When the (110) surface of HfSiO4 in I4_1/amd, No. 141 (9.4 Å slab) is calculated with PBEsol (remark: doubtful: it includes the strain energy of another functional's geometry), the E_surf is 1.40 J/m^2.
When the (11-20) surface of Li3As in P6/mmm, No. 191 (11.3 Å slab) is calculated with PET-OMAD-S+D3(BJ) (machine-learned potential), the E_surf is 0.80 J/m^2.
When the (110) surface of rock-salt BaS (8.9 Å slab) is calculated with SevenNet-l3i5 (machine-learned potential), the E_surf is 0.55 J/m^2.
When the (010) surface of In3GaP4 in Cm, No. 8 (4.1 Å slab) is calculated with MACE-MPA-0 (machine-learned potential), the E_surf is 0.50 J/m^2.
When the (100) surface of D023 HfAl3 (6.0 Å slab) is calculated with MACE-MPA-0 (machine-learned potential), the E_surf is 1.65 J/m^2.
We ran r2SCAN on the (111) surface of antifluorite Rb2S (13.6 Å slab) and found that its E_surf is 0.18 J/m^2.
When Ta (bcc, Im-3m) is measured, the mean surface energy is 2.9 J/m² (best value, extrapolated to 0 K). When the (001) surface of α-Ta (8.3 Å slab) is calculated with EAM (force field), the E_surf is 2.03 J/m^2.
When the (11-20) surface of Al2PAs in P3m1 (9.8 Å film) is calculated with PBEsol (remark: doubtful: it includes the strain energy of another functional's geometry), the E_surf is 0.80 J/m^2.
When the (001) surface of Hf2ZrC3 in Immm, No. 71 (19.6 Å slab) is calculated with PET-OMat-S (machine-learned potential), the E_surf is 3.30 J/m^2.
We ran rSCAN on the (001) surface of InGaBi2 in P4_2/nmc, No. 137 (9.9 Å slab) (remark: doubtful: it includes the strain energy of another functional's geometry) and found that its E_surf is 0.14 J/m^2.
We ran LDA on the (001) surface of B20 NiSi in P2_13, No. 198 (8.9 Å slab) (remark: doubtful: it includes the strain energy of another functional's geometry) and found that its E_surf is 1.36 J/m^2.
We ran RPBE on the (110) surface of rock-salt PbSe in Fm-3m, No. 225 (13.2 Å slab) (remark: doubtful: it includes the strain energy of another functional's geometry) and found that its E_surf is 0.16 J/m^2.
When the (100) surface of Ce2SiGe in Pmn2_1, No. 31 (3.9 Å slab) is calculated with LDA, the E_surf is 1.27 J/m^2.
We ran MACE-MPA-0 (machine-learned potential) on the (001) surface of Ni3In2Bi2 in C2/m, No. 12 (10.5 Å slab) and found that its E_surf is 0.55 J/m^2.
We ran PET-MAD-S 1.6 (machine-learned potential) on the (100) surface of GaSb in I-4m2, No. 119 (13.9 Å slab) and found that its E_surf is 0.44 J/m^2.
When the (11-20) surface of ScAlN2 in R-3m (9.1 Å film) is calculated with PET-OMat-S (machine-learned potential), the E_surf is 2.46 J/m^2.
We ran PBEsol on the (10-10) surface of anti-NiAs-type NbN (10.3 Å slab) (remark: doubtful: it includes the strain energy of another functional's geometry) and found that its E_surf is 2.60 J/m^2.
We ran PET-OMat-S (machine-learned potential) on the (110) surface of Y2ScInN4 in P4mm, No. 99 (9.5 Å slab) and found that its E_surf is 0.83 J/m^2.
We ran MACE-MPA-0 (machine-learned potential) on the (010) surface of MoP2 in Cmc2_1, No. 36 (16.7 Å slab) and found that its E_surf is 1.28 J/m^2.
We ran PBEsol on the (001) surface of tetragonal WSi2 in I4/mmm (11.7 Å film) and found that its E_surf is 2.81 J/m^2.
When the (11-20) surface of Li2BiNbO6 in R-3 (7.9 Å film) is calculated with SevenNet-l3i5 (machine-learned potential), the E_surf is 0.87 J/m^2.
We ran PBE on the (11-20) surface of NaSnP in P6_3mc, No. 186 (3.8 Å slab) (remark: doubtful: it includes the strain energy of another functional's geometry) and found that its E_surf is 0.47 J/m^2.
We ran EAM (force field) on the (010) surface of CoFe in Amm2, No. 38 (6.0 Å slab) and found that its E_surf is 1.77 J/m^2.
We ran LDA on the (110) surface of CsCl-type RuSi in Pm-3m (4.1 Å film) (remark: doubtful: it includes the strain energy of another functional's geometry) and found that its E_surf is 2.23 J/m^2.
We ran PET-OMAD-S (machine-learned potential) on the (100) surface of HfZrN2 in Pmmn, No. 59 (6.3 Å slab) and found that its E_surf is 2.49 J/m^2.
When the (100) surface of Si2CN4 in Aea2, No. 41 (11.0 Å slab) is calculated with non-SCC DFTB (tight binding), the E_surf is 0.61 J/m^2.
We ran MACE-MPA-0+D3(BJ) (machine-learned potential) on the (001) surface of Na2Be2O3 in P2_1/c, No. 14 (7.4 Å slab) and found that its E_surf is 1.07 J/m^2.
We ran PET-OMat-S (machine-learned potential) on the (10-10) surface of CoF3 in R-3c, No. 167 (7.4 Å slab) (remark: not the ground state) and found that its E_surf is 0.34 J/m^2.
When the (100) surface of NiPdGe2 in Pmn2_1, No. 31 (5.3 Å slab) is calculated with optB86b-vdW (remark: doubtful: it includes the strain energy of another functional's geometry), the E_surf is 1.45 J/m^2.
We ran PBEsol on the (010) surface of M'-YTaO4 in P2/c (5.4 Å film) and found that its E_surf is 0.69 J/m^2.
We ran MACE-MPA-0 (machine-learned potential) on the (100) surface of HfSiO in P4/nmm (4.9 Å film) and found that its E_surf is 1.27 J/m^2.
When the (001) surface of RuCo4 in C2/m (5.3 Å film) is calculated with r2SCAN (remark: doubtful: it includes the strain energy of another functional's geometry), the E_surf is 2.78 J/m^2.